At the LAK on r2SCAN geometries level, an O atom (bonded to 2 In, 1 Ga and 1 Zn at 1.87 to 2.36 Å) in non-crystalline InGaZnO4 formed by cooling at 3 kelvin per picosecond (quenched, defect-free, sample ID 3) (remark: such values missed their lab check; a learned potential made the glass) shows a quadrupole coupling C_Q of ¹⁷O of 4.41 MHz.